Relaxed structures from a DFT study of these cases:
- an O vacancy with added 2 H near the interface of monoclinic HfO2(001) on amorphous SiO2
- an O vacancy near the interface of monoclinic HfO2(001) on amorphous SiO2

They can include metastable forms and reference structures, such as a clean host or a free molecule. Learned potentials proposed many of the starting structures, and made any amorphous part.

A periodic cell (H2Hf50O177Si39, charge +2), relaxed in r2SCAN:
268
Lattice="11.4649 0 0 0.1224 11.5557 0 0 0 26.6217" pbc="T T T"
O 10.521 1.824 0.107
O 0.542 4.068 0.053
O 2.923 8.627 0.094
O 7.974 8.826 0.088
O 3.479 11.32 0.075
O 1.202 6.722 0.221
O 6.217 4.146 0.294
O 2.827 2.295 0.504
O 9.671 5.314 0.492
O 0.633 9.308 0.514
O 7.495 0.263 0.599
Hf 5.727 11.401 0.645
O 5.5 7.007 0.75
Hf 3.591 6.774 0.963
Hf 10.039 9.011 0.961
Hf 0.822 2.232 1.205
Hf 7.82 4.49 1.232
Hf 9.165 0.777 1.387
Hf 4.776 3.184 1.351
Hf 2.455 10.1 1.531
Hf 0.164 5.574 1.564
Hf 6.869 7.993 1.651
O 1.235 0.312 1.77
O 8.37 2.69 1.827
O 3.671 4.888 1.758
O 5.908 9.738 1.884
O 10.677 7.351 2.003
O 5.525 1.456 2.353
O 7.796 6.173 2.45
O 10.18 10.693 2.406
O 0.961 3.776 2.535
O 3.341 8.364 2.567
O 10.868 1.747 2.745
O 8.661 8.675 2.719
O 6.353 4.027 2.819
O 1.728 6.274 2.807
O 3.903 10.973 2.773
O 3.591 2.849 3.222
O 10.348 5.1 3.213
O 8.171 0.549 3.265
O 1.291 9.736 3.263
O 5.939 7.59 3.483
Hf 0.27 0.001 3.638
Hf 7.2 2.296 3.665
Hf 2.68 4.619 3.668
Hf 9.546 6.973 3.692
Hf 4.896 9.359 3.725
Hf 4.032 1.059 4.005
Hf 10.917 3.354 4.134
Hf 6.375 5.699 4.139
Hf 1.825 7.936 4.099
Hf 8.732 10.312 4.079
O 1.994 0.789 4.408
O 8.918 2.99 4.55
O 4.375 5.409 4.46
O 6.721 10.028 4.472
O 11.28 7.551 4.57
O 5.92 1.325 5.037
O 1.36 3.638 5.088
O 8.271 5.933 5.101
O 3.697 8.257 5.142
O 10.605 10.553 5.052
O 4.436 10.73 5.346
O 11.209 1.474 5.356
O 6.662 3.794 5.38
O 2.113 6.084 5.403
O 9.011 8.403 5.378
O 3.658 2.053 5.907
O 10.555 4.427 5.933
O 1.423 8.993 5.905
O 8.346 11.371 5.909
O 6.012 6.63 6.031
Hf 1.66 1.743 6.261
Hf 8.55 4.066 6.323
Hf 3.985 6.386 6.333
Hf 10.92 8.64 6.321
Hf 6.354 10.987 6.27
Hf 9.972 0.427 6.708
Hf 5.381 2.771 6.688
Hf 0.833 5.069 6.745
Hf 7.751 7.372 6.749
Hf 3.166 9.669 6.708
O 4.42 4.551 7.101
O 6.823 9.179 7.131
O 2.198 11.459 7.052
O 9.143 2.305 7.267
O 11.4 6.878 7.257
O 10.941 10.296 7.642
O 6.314 1.083 7.676
O 1.702 3.37 7.687
O 8.632 5.689 7.73
O 4.061 7.993 7.738
O 4.86 10.554 7.931
O 0.164 1.287 7.991
O 7.09 3.638 7.97
O 2.498 5.954 8.024
O 9.416 8.201 8.062
O 8.842 0.066 8.52
O 2.049 9.305 8.493
O 4.362 2.464 8.553
O 11.175 4.696 8.611
O 6.714 7.073 8.641
Hf 7.981 1.877 8.915
Hf 3.403 4.259 8.931
Hf 5.723 8.838 8.922
Hf 1.161 11.105 8.869
Hf 10.323 6.539 9.037
Hf 4.812 0.627 9.25
Hf 0.271 2.9 9.342
Hf 7.171 5.243 9.331
Hf 2.567 7.571 9.416
Hf 9.399 9.829 9.353
O 2.822 0.238 9.664
O 5.181 4.976 9.795
O 7.428 9.49 9.84
O 0.575 7.146 9.991
O 9.702 2.123 10.236
O 2.066 3.285 10.225
O 11.245 10.222 10.205
O 6.669 0.875 10.286
O 9.032 5.401 10.302
O 4.464 7.78 10.323
O 7.409 3.374 10.496
O 5.176 10.273 10.546
O 0.657 1.047 10.563
O 2.913 5.653 10.598
O 9.772 7.977 10.834
O 4.417 1.604 11.079
O 2.125 8.923 11.091
O 8.974 10.975 11.149
O 11.282 3.881 11.215
Hf 2.523 1.09 11.508
Hf 9.258 3.806 11.525
Hf 4.82 6.026 11.537
O 6.825 6.28 11.496
Hf 10.516 0.323 11.591
Hf 7.055 10.501 11.649
Hf 0.222 8.313 11.718
Hf 6.224 2.267 11.802
Hf 1.601 4.61 11.924
Hf 3.829 9.633 11.895
O 5.154 3.986 12.397
O 1.541 6.848 12.512
Hf 8.444 7.156 12.461
O 7.672 8.951 12.619
O 11.253 10.234 12.696
O 2.613 2.924 12.753
O 7.191 0.672 12.927
O 4.034 7.719 12.916
O 7.888 3.009 12.978
O 9.454 5.136 13.013
O 5.247 10.673 13.117
O 0.898 0.668 13.213
O 9.769 1.279 13.234
O 3.381 5.316 13.195
O 10.602 7.265 13.319
O 4.924 1.867 13.546
Si 4.024 3.398 13.469
Si 2.812 6.821 13.518
O 0.526 4.811 13.586
Si 8.28 1.621 13.746
H 0.929 1.425 13.822
Si 10.7 5.692 13.939
O 1.621 9.398 14.008
Si 0.619 10.746 14.076
Si 4.876 0.325 14.189
H 9.869 10.027 14.321
O 8.016 6.868 14.39
O 3.37 0.212 14.751
O 3.855 3.604 15.029
O 10.533 10.344 14.954
O 2.48 7.188 15.058
O 8.003 1.667 15.338
O 5.847 0.29 15.467
O 10.524 5.447 15.532
Si 1.909 8.638 15.465
O 1.133 11.376 15.546
Si 8.119 7.275 15.931
Si 2.683 11.211 16.035
O 9.238 8.476 16.064
O 0.487 8.56 16.214
O 2.934 9.61 16.233
Si 6.69 1.401 16.302
Si 10.541 9.321 16.351
O 5.842 2.769 16.526
Si 4.455 3.628 16.519
O 6.701 7.784 16.453
O 4.634 5.191 16.85
O 8.611 6.151 17.005
Si 10.117 5.57 17.106
O 2.992 0.396 17.365
O 3.318 3.006 17.475
O 4.422 7.748 17.599
O 10.452 10.267 17.607
O 7.068 0.768 17.729
O 11.188 6.602 17.773
Si 5.942 8.312 17.769
O 6.225 9.895 17.801
O 2.366 6.108 17.946
Si 3.977 6.216 17.927
O 10.139 4.293 18.128
Si 2.887 1.703 18.319
Si 6.959 11.026 18.7
O 1.359 1.784 18.798
Si 0.997 6.381 18.768
O 6.472 7.716 19.185
Si 10.048 10.566 19.158
O 4.655 5.794 19.331
O 8.433 10.611 19.253
O 10.65 0.387 19.547
O 3.937 1.551 19.508
O 1.215 7.715 19.623
Si 10.687 4.277 19.696
O 0.615 5.116 19.699
O 5.936 11.279 19.916
Si 0.31 1.455 19.995
Si 5.942 6.46 20.06
O 10.671 9.384 20.063
O 7.17 5.436 20.235
O 10.962 2.807 20.269
O 1.774 10.099 20.479
Si 4.774 0.738 20.622
Si 0.678 8.895 20.56
O 9.647 4.945 20.73
O 1.154 0.951 21.291
O 5.741 1.773 21.373
Si 8.201 5.032 21.42
O 5.396 6.866 21.533
O 3.779 11.536 21.544
Si 2.189 11.193 21.623
O 7.692 3.593 22.027
O 5.165 4.224 21.992
O 0.567 8.414 22.098
Si 6.194 3.007 22.291
Si 5.001 5.72 22.605
O 8.218 6.196 22.573
O 1.753 10.547 23.061
O 3.517 5.841 23.161
Si 0.776 9.279 23.446
O 6.056 2.422 23.808
O 6 5.831 23.873
Si 7.402 6.601 23.932
O 10.81 9.77 23.987
O 7.138 8.164 24.219
O 10.168 0.672 24.321
O 11.198 2.984 24.417
O 1.76 4.554 24.384
O 8.311 10.406 24.493
O 3.552 1.42 24.567
Si 3.239 5.127 24.593
O 1.376 8.344 24.611
O 10.795 5.531 24.74
Si 9.839 10.746 24.806
Si 4.847 2.401 24.86
O 4.213 3.873 24.946
Si 0.351 4.335 25.058
Si 11.107 1.603 25.199
O 8.214 6.023 25.215
Si 7.304 9.395 25.269
O 1.154 1.091 25.67
Si 9.732 6.224 25.734
O 5.973 10.18 25.705
O 3.453 6.166 25.753
Si 2.791 1.093 25.961
O 10.183 7.731 26
Si 1.42 8.197 26.206
O 5.269 1.809 26.335
O 10.003 10.761 26.429

A periodic cell (H2Hf50O177Si39, charge +2), relaxed in r2SCAN:
268
Lattice="11.4649 0 0 0.1224 11.5557 0 0 0 26.6217" pbc="T T T"
O 0.548 4.064 0.034
O 10.519 1.821 0.084
O 2.92 8.626 0.071
O 7.98 8.841 0.1
O 3.481 11.312 0.073
O 1.209 6.714 0.211
O 6.182 4.146 0.281
O 2.816 2.287 0.496
O 9.683 5.293 0.523
O 0.631 9.299 0.494
O 7.489 0.265 0.588
Hf 5.721 11.402 0.643
O 5.512 7.009 0.736
Hf 3.601 6.775 0.932
Hf 10.04 9.011 0.955
Hf 0.814 2.23 1.19
Hf 7.792 4.494 1.21
Hf 4.756 3.182 1.347
Hf 9.16 0.781 1.371
Hf 2.449 10.093 1.516
Hf 0.167 5.572 1.558
O 3.656 4.895 1.745
Hf 6.873 7.993 1.652
O 1.229 0.308 1.758
O 8.353 2.694 1.801
O 5.909 9.739 1.882
O 10.679 7.353 2.001
O 5.516 1.455 2.349
O 7.794 6.169 2.444
O 10.173 10.693 2.392
O 0.957 3.772 2.523
O 3.338 8.361 2.55
O 10.86 1.748 2.73
O 8.661 8.671 2.727
O 6.343 4.031 2.806
O 1.716 6.274 2.811
O 3.895 10.969 2.765
O 3.583 2.851 3.216
O 10.364 5.112 3.225
O 1.285 9.733 3.249
O 8.169 0.552 3.256
O 5.932 7.586 3.476
Hf 0.266 0 3.622
Hf 7.192 2.298 3.649
Hf 2.672 4.623 3.662
Hf 9.55 6.972 3.692
Hf 4.891 9.358 3.715
Hf 4.025 1.058 3.996
Hf 10.912 3.355 4.123
Hf 6.373 5.699 4.133
Hf 1.82 7.937 4.088
Hf 8.727 10.315 4.071
O 1.987 0.787 4.402
O 8.908 3.011 4.519
O 4.372 5.409 4.456
O 6.717 10.02 4.468
O 11.278 7.561 4.568
O 5.914 1.323 5.025
O 10.6 10.561 5.039
O 1.356 3.64 5.081
O 8.268 5.936 5.098
O 3.692 8.256 5.133
O 11.204 1.481 5.343
O 4.433 10.732 5.337
O 6.651 3.793 5.369
O 2.108 6.086 5.398
O 9.015 8.4 5.403
O 3.649 2.051 5.897
O 10.55 4.408 5.938
O 1.417 8.997 5.896
O 8.339 11.363 5.902
O 6.014 6.628 6.033
Hf 1.653 1.748 6.254
Hf 8.539 4.072 6.308
Hf 3.984 6.379 6.325
Hf 10.923 8.63 6.327
Hf 6.348 10.982 6.264
Hf 9.966 0.438 6.679
Hf 5.372 2.764 6.677
Hf 0.824 5.072 6.738
Hf 3.165 9.671 6.694
Hf 7.752 7.364 6.762
O 2.194 11.463 7.048
O 4.41 4.544 7.099
O 6.826 9.176 7.139
O 9.097 2.291 7.207
O 11.362 6.862 7.242
O 10.921 10.303 7.635
O 6.292 1.077 7.659
O 1.694 3.37 7.685
O 8.623 5.68 7.737
O 4.063 7.993 7.73
O 4.851 10.545 7.929
O 0.157 1.286 7.983
O 7.069 3.641 7.961
O 2.497 5.954 8.007
O 9.413 8.192 8.13
O 8.835 0.084 8.501
O 4.348 2.451 8.55
O 2.045 9.31 8.463
O 11.192 4.707 8.626
O 6.707 7.064 8.654
Hf 7.965 1.9 8.89
Hf 3.379 4.241 8.923
Hf 5.725 8.832 8.928
Hf 1.152 11.1 8.853
Hf 10.317 6.518 9.071
Hf 4.8 0.615 9.246
Hf 0.246 2.897 9.349
Hf 7.14 5.228 9.341
Hf 9.39 9.887 9.318
Hf 2.58 7.575 9.376
O 2.8 0.23 9.669
O 5.14 4.953 9.807
O 7.446 9.495 9.827
O 0.578 7.233 9.907
O 9.708 2.246 10.071
O 2.066 3.252 10.245
O 11.251 10.141 10.197
O 6.661 0.867 10.263
O 8.996 5.366 10.315
O 4.466 7.751 10.319
O 7.389 3.346 10.487
O 5.189 10.258 10.54
O 0.613 1.007 10.581
O 2.853 5.654 10.587
O 9.828 7.814 11.04
O 2.163 8.953 11.042
O 4.399 1.572 11.09
O 11.293 3.872 11.234
O 9.01 10.961 11.159
Hf 2.503 1.068 11.518
Hf 9.258 3.736 11.522
Hf 4.732 6.01 11.549
O 6.762 6.215 11.497
Hf 0.281 8.399 11.649
Hf 10.573 0.241 11.693
Hf 7.081 10.482 11.651
Hf 6.209 2.259 11.778
Hf 1.612 4.569 11.945
Hf 3.846 9.646 11.912
O 5.08 3.951 12.392
Hf 8.345 7.052 12.432
O 1.427 6.889 12.515
O 7.577 8.851 12.545
O 11.342 10.203 12.706
O 2.612 2.868 12.788
O 7.251 0.712 12.888
O 3.946 7.765 12.921
O 9.758 1.571 13.028
O 7.786 3.11 12.993
O 9.546 5.155 12.953
O 5.328 10.66 13.091
O 3.312 5.386 13.162
O 0.833 0.672 13.281
Si 4.046 3.27 13.486
Si 2.717 6.868 13.523
O 4.958 1.812 13.566
Si 8.286 1.722 13.703
O 0.583 4.738 13.654
O 10.683 7.168 13.803
H 0.876 1.446 13.866
Si 10.702 5.473 14.07
O 1.646 9.446 14.098
Si 4.973 0.264 14.211
Si 0.596 10.767 14.224
O 7.987 6.765 14.382
H 10.294 7.684 14.547
O 3.507 0.112 14.819
O 3.887 3.625 15.011
O 10.612 10.499 14.977
O 2.399 7.196 15.077
O 8.089 1.714 15.305
O 6.009 0.245 15.43
Si 1.889 8.664 15.543
O 10.383 5.013 15.58
O 1.278 11.466 15.623
O 9.384 8.392 15.792
Si 8.177 7.274 15.894
Si 2.788 11.182 16.115
Si 10.513 9.469 16.224
Si 6.787 1.392 16.278
O 0.473 8.666 16.309
O 2.967 9.571 16.329
O 5.881 2.729 16.473
Si 4.508 3.609 16.499
O 6.812 7.859 16.458
O 4.719 5.162 16.849
O 8.693 6.21 17.015
Si 10.11 5.437 17.136
O 3.154 0.374 17.434
O 3.367 2.99 17.451
O 11.346 6.384 17.591
O 4.532 7.712 17.615
O 10.144 10.187 17.581
O 7.149 0.775 17.715
Si 6.034 8.32 17.79
O 6.276 9.906 17.833
O 2.487 6.061 18.022
Si 4.092 6.181 17.951
Si 2.929 1.71 18.329
O 10.025 4.271 18.265
O 1.376 1.768 18.735
Si 1.048 6.288 18.724
Si 6.972 11.068 18.721
Si 9.99 10.553 19.146
O 6.583 7.71 19.196
O 4.81 5.75 19.331
O 10.682 0.353 19.422
O 8.394 10.681 19.404
O 3.897 1.663 19.598
O 1.119 7.652 19.559
O 0.638 5.051 19.683
Si 10.702 4.233 19.775
Si 0.328 1.406 19.926
O 5.878 11.35 19.859
O 10.657 9.386 20.043
Si 6.063 6.455 20.078
O 10.986 2.743 20.28
O 7.304 5.455 20.292
O 1.793 10.005 20.446
Si 0.649 8.843 20.518
Si 4.746 0.77 20.641
O 9.748 4.897 20.893
O 1.154 0.87 21.218
O 5.739 1.745 21.441
Si 8.272 5.006 21.513
O 5.47 6.861 21.536
O 3.77 11.497 21.522
Si 2.187 11.121 21.576
O 5.207 4.223 21.983
O 7.72 3.563 22.07
O 0.534 8.369 22.063
Si 6.213 2.997 22.32
Si 5.028 5.717 22.594
O 8.256 6.153 22.681
O 1.74 10.495 23.02
O 3.532 5.839 23.12
Si 0.755 9.237 23.41
O 6.065 2.449 23.848
O 5.986 5.818 23.897
Si 7.39 6.575 24
O 10.798 9.745 23.967
O 10.177 0.657 24.301
O 7.141 8.145 24.255
O 11.237 2.965 24.395
O 1.724 4.64 24.352
O 8.307 10.399 24.486
O 3.552 1.406 24.561
Si 3.227 5.148 24.558
O 1.357 8.314 24.588
O 10.728 5.489 24.74
Si 9.841 10.733 24.787
Si 4.83 2.408 24.864
O 4.159 3.865 24.927
Si 0.339 4.335 25.041
Si 11.115 1.588 25.18
O 8.162 6.003 25.318
Si 7.305 9.397 25.277
O 1.154 1.066 25.663
O 3.468 6.184 25.719
O 5.971 10.178 25.707
Si 9.71 6.201 25.764
Si 2.789 1.081 25.954
O 10.17 7.707 26.005
Si 1.418 8.188 26.185
O 5.248 1.811 26.339
O 10.006 10.754 26.412

A periodic cell (H2Hf50O177Si39, charge +2), relaxed in r2SCAN:
268
Lattice="11.4649 0 0 0.1224 11.5557 0 0 0 26.6217" pbc="T T T"
O 0.542 4.06 0.033
O 10.499 1.818 0.089
O 2.894 8.624 0.075
O 7.952 8.833 0.1
O 3.455 11.302 0.08
O 1.189 6.712 0.202
O 6.148 4.141 0.287
O 2.79 2.276 0.503
O 9.662 5.276 0.526
O 0.602 9.292 0.5
O 7.461 0.246 0.603
O 5.481 6.994 0.73
Hf 5.69 11.388 0.653
Hf 3.57 6.764 0.915
Hf 10.009 9 0.956
Hf 0.79 2.217 1.198
Hf 7.764 4.479 1.21
Hf 9.134 0.771 1.378
Hf 4.726 3.174 1.364
Hf 2.417 10.082 1.526
Hf 0.142 5.562 1.558
O 3.617 4.887 1.743
Hf 6.838 7.981 1.65
O 1.2 0.297 1.771
O 8.318 2.678 1.802
O 5.864 9.718 1.879
O 10.647 7.339 1.997
O 5.483 1.438 2.362
O 7.76 6.153 2.442
O 10.144 10.678 2.4
O 0.922 3.757 2.527
O 3.3 8.341 2.552
O 10.828 1.731 2.738
O 8.627 8.658 2.712
O 6.308 4.013 2.808
O 1.675 6.258 2.818
O 3.861 10.954 2.773
O 3.546 2.836 3.224
O 10.332 5.094 3.222
O 8.143 0.539 3.264
O 1.253 9.719 3.261
O 5.899 7.568 3.476
Hf 0.351 11.539 3.635
Hf 7.152 2.277 3.653
Hf 2.63 4.606 3.668
Hf 9.508 6.952 3.682
Hf 4.849 9.336 3.719
Hf 3.987 1.04 4.006
Hf 10.872 3.338 4.127
Hf 6.33 5.678 4.134
Hf 1.781 7.918 4.096
Hf 8.688 10.292 4.072
O 1.95 0.766 4.415
O 8.869 2.998 4.516
O 4.331 5.383 4.46
O 6.674 10.014 4.454
O 11.236 7.542 4.563
O 5.876 1.302 5.032
O 1.316 3.616 5.089
O 8.226 5.912 5.097
O 3.652 8.233 5.139
O 10.565 10.53 5.056
O 4.387 10.706 5.343
O 11.165 1.452 5.359
O 6.61 3.769 5.373
O 2.068 6.06 5.404
O 8.959 8.377 5.364
O 3.61 2.028 5.908
O 10.506 4.387 5.938
O 1.375 8.966 5.912
O 8.301 11.319 5.91
O 5.963 6.596 6.03
Hf 1.612 1.72 6.271
Hf 8.497 4.041 6.311
Hf 3.939 6.351 6.333
Hf 10.866 8.612 6.313
Hf 6.304 10.957 6.263
Hf 9.925 0.398 6.702
Hf 5.334 2.743 6.686
Hf 0.783 5.041 6.745
Hf 7.702 7.344 6.742
Hf 3.118 9.645 6.707
O 4.374 4.524 7.117
O 6.744 9.133 7.112
O 2.144 11.432 7.065
O 9.042 2.248 7.187
O 11.327 6.841 7.231
O 6.244 1.047 7.659
O 1.658 3.345 7.696
O 8.579 5.659 7.739
O 4.009 7.96 7.741
O 10.899 10.26 7.672
O 4.8 10.52 7.928
O 0.118 1.256 8.013
O 7.038 3.614 7.974
O 2.451 5.924 8.022
O 9.353 8.187 8.024
O 8.804 0.043 8.505
O 2.011 9.282 8.502
O 4.306 2.427 8.553
O 11.13 4.668 8.607
O 6.665 7.034 8.656
Hf 7.941 1.858 8.892
Hf 3.335 4.211 8.937
Hf 5.668 8.797 8.919
Hf 1.106 11.071 8.881
Hf 10.227 6.492 9.007
Hf 4.763 0.59 9.236
Hf 9.36 9.803 9.33
Hf 0.186 2.884 9.365
Hf 7.1 5.202 9.364
Hf 2.526 7.532 9.402
O 2.748 0.233 9.673
O 5.109 4.911 9.837
O 7.383 9.503 9.785
O 0.527 7.087 9.918
O 9.666 2.276 10.018
O 6.608 0.837 10.263
O 2.026 3.211 10.265
O 8.964 5.35 10.335
O 4.407 7.719 10.335
O 11.223 10.126 10.262
O 7.342 3.313 10.504
O 5.115 10.23 10.527
O 2.837 5.611 10.597
O 0.536 0.983 10.659
O 9.688 7.892 10.725
O 4.36 1.567 11.08
O 2.05 8.913 11.097
O 8.935 11.012 11.103
O 11.259 3.865 11.248
Hf 2.461 1.128 11.485
Hf 9.216 3.708 11.53
O 6.735 6.193 11.509
Hf 4.724 5.983 11.563
Hf 0.129 8.194 11.615
Hf 7.015 10.467 11.617
Hf 10.525 0.086 11.73
Hf 6.175 2.225 11.787
Hf 3.736 9.656 11.885
Hf 1.582 4.588 11.972
O 5.035 3.889 12.436
Hf 8.393 7.062 12.411
O 1.46 6.864 12.494
O 7.638 8.87 12.493
O 10.835 9.865 12.746
O 2.562 2.875 12.812
O 7.211 0.656 12.896
O 9.727 1.511 12.999
O 7.727 3.039 12.999
O 9.392 5.014 13.032
O 3.917 7.869 12.974
O 5.297 10.607 13.073
O 3.332 5.45 13.212
O 10.519 7.149 13.217
O 0.73 0.722 13.406
Si 4.014 3.183 13.516
Si 2.711 6.927 13.529
H 10.236 9.648 13.474
O 4.857 1.703 13.59
O 0.501 4.786 13.616
H 0.415 1.607 13.673
Si 8.26 1.665 13.693
Si 10.627 5.616 13.924
Si 4.978 0.162 14.243
O 1.556 9.837 14.278
O 8.03 6.867 14.361
Si 0.776 11.216 14.706
O 3.85 3.568 15.032
O 2.246 7.378 15.02
O 3.729 11.406 15.001
O 10.7 10.949 15.116
O 8.133 1.661 15.303
O 6.07 0.206 15.415
O 10.42 5.367 15.51
O 9.084 8.96 15.499
Si 1.697 8.789 15.572
Si 8.224 7.58 15.781
O 1.368 0.284 16.006
Si 10.342 9.707 16.149
O 0.197 8.751 16.155
Si 6.822 1.362 16.27
O 5.924 2.712 16.418
O 6.789 7.888 16.413
Si 2.942 11.164 16.387
Si 4.553 3.594 16.484
O 2.7 9.563 16.588
O 4.764 5.159 16.783
O 9.003 6.799 16.988
Si 10.26 5.786 17.073
O 3.465 2.968 17.491
O 0.151 6.53 17.537
O 3.476 0.333 17.642
O 10.051 10.284 17.586
O 7.159 0.777 17.729
O 4.598 7.707 17.66
Si 6.106 8.311 17.805
Si 4.208 6.154 17.946
O 6.341 9.897 17.892
O 2.623 6.022 18.113
O 10.037 4.624 18.21
Si 3.08 1.72 18.429
O 1.505 1.671 18.731
Si 1.195 6.373 18.761
Si 6.988 11.092 18.769
O 6.688 7.67 19.184
Si 9.993 10.6 19.171
O 4.983 5.656 19.269
O 10.725 0.376 19.439
O 8.408 10.749 19.491
O 1.287 7.751 19.578
O 3.983 1.813 19.742
Si 10.726 4.371 19.698
O 0.666 5.182 19.711
Si 0.373 1.456 19.881
O 5.853 11.38 19.868
O 11.026 2.829 20.013
O 10.704 9.394 19.981
Si 6.165 6.414 20.066
O 7.4 5.427 20.325
Si 0.707 8.92 20.507
O 1.79 10.138 20.46
Si 4.793 0.814 20.724
O 9.816 4.878 20.933
O 1.143 0.995 21.245
O 5.862 1.689 21.54
O 5.497 6.815 21.495
O 3.642 0.022 21.575
Si 8.347 4.997 21.565
Si 2.17 11.236 21.613
O 5.257 4.18 21.979
O 0.564 8.443 22.049
O 7.785 3.569 22.151
Si 6.28 2.988 22.384
Si 5.051 5.681 22.565
O 8.301 6.164 22.712
O 1.702 10.585 23.041
O 3.55 5.799 23.083
Si 0.745 9.294 23.412
O 6.088 2.477 23.918
O 5.998 5.804 23.872
Si 7.391 6.575 24.006
O 10.77 9.76 23.958
O 10.146 0.666 24.311
O 1.705 4.666 24.339
O 7.122 8.142 24.255
O 11.239 2.96 24.395
Si 3.218 5.151 24.538
O 8.28 10.401 24.49
O 3.547 1.405 24.573
O 1.344 8.36 24.585
O 10.703 5.476 24.744
Si 9.812 10.739 24.791
Si 4.819 2.414 24.892
O 4.132 3.864 24.934
Si 0.332 4.335 25.041
Si 11.099 1.587 25.186
O 8.136 6 25.338
Si 7.279 9.395 25.28
O 1.135 1.054 25.665
O 3.456 6.203 25.686
O 5.943 10.174 25.707
Si 9.69 6.189 25.772
Si 2.771 1.073 25.96
O 10.148 7.698 26.004
Si 1.393 8.191 26.182
O 5.221 1.806 26.366
O 9.98 10.749 26.416
